Fe3Al3Si in R-3m by optB86b-vdW (remark: doubtful: it includes the strain energy of another functional's geometry) -> ΔHf -0.34 eV per atom
trigonal Mo₃S₅Te in P3m1 by r²SCAN+rVV10 -> ΔHf -0.65 eV per atom
monoclinic SrSnSe₂ in Cm by RPA@r²SCAN -> ΔHf -1.39 eV per atom
cubic Ba₂IrPtSe₆ in Fm3̄m by LAK -> ΔHf -0.71 eV per atom
BaLaTi2S5 in P4/mmm by PBEsol -> ΔHf -1.81 eV per atom
tetragonal LaAuGa₆ in P4/mmm by PBEsol -> ΔHf -0.46 eV per atom
Ti3In in I4/mmm by PET-OMAD-S (machine-learned potential) -> ΔHf -0.17 eV per atom
orthorhombic vanadium hemicarbide in Pnma by PBEsol -> ΔHf -0.52 eV per atom; vs expt.: V2C (phase not stated): formation enthalpy -147.5 kJ/mol (298 K)
cubic Ba₃GeO₅ in P4̄3m by LDA (remark: doubtful: it includes the strain energy of another functional's geometry) -> ΔHf -2.70 eV per atom
orthorhombic TaMoSi in Pnma by PBEsol -> ΔHf -0.50 eV per atom
monoclinic Mo₃Se₃S₂Te in Cm by rev-vdW-DF2 -> ΔHf -0.72 eV per atom
trigonal InGa₂Al₃As₆ in P3m1 by AM05 -> ΔHf -0.35 eV per atom
tetragonal AuCu₈ in I4/mmm by HSE06 -> ΔHf -0.02 eV per atom
hexagonal VPd₃ in P6₃/mmc by HSE06 (remark: doubtful) -> ΔHf -0.43 eV per atom
triclinic AlPSSe₃ in P1 by MACE-MPA-0+D3(BJ) (machine-learned potential) -> ΔHf -0.43 eV per atom
tetragonal Co₄AuGa₅ in P4/mmm by WC (remark: doubtful: it includes the strain energy of another functional's geometry) -> ΔHf -0.25 eV per atom
TaCu3 in P63/mmc by LDA (remark: doubtful: it includes the strain energy of another functional's geometry) -> ΔHf 0.17 eV per atom
monoclinic Zr₂Ag₂ZnF₁₄ in C2/m by PBEsol -> ΔHf -2.70 eV per atom
monoclinic CaN₆ in P2₁/m by vdW-DF3-opt2 -> ΔHf -0.26 eV per atom; vs expt.: CaN6 (Fddd): formation enthalpy 3.5 kcal/mol (298 K)
Rh8Al5Ga3 in P1, P1 order with 50% unlike pairs by vdW-DF3-opt1 (remark: doubtful: it includes the strain energy of another functional's geometry) -> ΔHf -0.79 eV per atom
monoclinic Ta₂MoAl₇Co in Cm by vdW-DF2 -> ΔHf -0.26 eV per atom
alpha-cristobalite silicon(IV) oxide in P4₁2₁2 by MACE-MPA-0 (machine-learned potential) -> ΔHf -2.98 eV per atom; vs expt.: formation enthalpy -3.135 eV/atom (α-cristobalite, 298 K)
Pb3Hg5S8 in P3m1 by r²SCAN (remark: doubtful) -> ΔHf -0.28 eV per atom
tetragonal Mn₂Fe₃Ni₂ in I4mm by MACE-MPA-0 (machine-learned potential) -> ΔHf 0.01 eV per atom
hexagonal RbBeSb in P6₃/mmc by r²SCAN+D4 -> ΔHf -0.31 eV per atom
orthorhombic Y₅TiZn₆ in Immm by PBEsol -> ΔHf -0.29 eV per atom
trigonal TaPt₄S₆Se₄ in P3m1 by rev-vdW-DF2 -> ΔHf -0.52 eV per atom
trigonal BaHfSb₂O₈ in P3̄m1 by HSE06 (remark: doubtful: it includes the strain energy of another functional's geometry) -> ΔHf -2.14 eV per atom
tetragonal Ti₂SiBiTe₂ in P4̄m2 by HSE06+D3(BJ) -> ΔHf -0.49 eV per atom
orthorhombic CdV₂O₄ in Cmcm by optPBE-vdW (remark: not the ground state; doubtful: it includes the strain energy of another functional's geometry) -> ΔHf -2.03 eV per atom
TiVPb2S8 in P-3m1 by rVV10 -> ΔHf -0.56 eV per atom
trigonal Cr₅W₄ in P3̄m1 by MS-PBEl (remark: doubtful: it includes the strain energy of another functional's geometry) -> ΔHf 0.12 eV per atom